{"compound": "CsKS", "space_group": "P4₂/mmc, tetragonal", "system": "at the lattice parameters of CsRbS", "method": "PET-OMAD-S (machine-learned potential)", "lowest optical phonon at the zone centre (negative if imaginary) [cm⁻¹]": 28.99}
{"compound": "AlB₂FeO₆", "space_group": "R3̄, rhombohedral", "method": "DFT (PBEsol)", "remark": "not the ground state", "magnetic moment [μB per atom]": 0.50}